First-principles data

Formula  Symmetry  System  Method  Remark  Result
As3In4N  P21  -  r²SCAN+rVV10  -  computed gap between filled and empty levels 0.000 eV
ScZrZn2  P4/mmm  neutral Sc vacancy, 32-atom cell  r²SCAN+SOC  -  density of states within about 0.4 eV of the Fermi level 0.784 states/eV per atom
Al4AsGaP4  Imm2  (010) face, film thickness 9.7 Å  GGA-PBEsol  -  electron affinity 4.6 eV
NbMo3S4Se4  Pmm2  I substituting for S (next to 3 Mo), 1 in 16  r²SCAN+D3(BJ)  -  lattice constant a 3.287 Å; lattice constant b 12.64 Å; lattice constant c 5.693 Å; mean distance from the doped site to its 3 nearest neighbours 2.739 Å; change in volume per atom 1.188 %
A15 Nb3Ge  Pm-3n  Ta substituting for Ge, 1 in 8  r²SCAN  -  density of states within about 0.4 eV of the Fermi level 0.912 states/eV per atom
Ca2CuP3Pt7  I-4m2  neutral point defect H_i, 26 atoms per supercell, pure elements as reference  rev-vdW-DF2  doubtful: it includes the strain energy of another functional's geometry  formation energy 0.5 eV
Zn4STe3  Amm2  neutral Te interstitial, 32-atom cell, from the pure elements  PET-OMat-S+D3(BJ) (machine-learned potential)  -  formation energy 1.8 eV
Cl9Cs5Nb2S4  Immm  point defect W_Nb, substituted fraction x = 1/4  r²SCAN+D3(BJ)-ATM  -  computed widest gap near the Fermi level 1.685 eV; computed gap between filled and empty levels 0.315 eV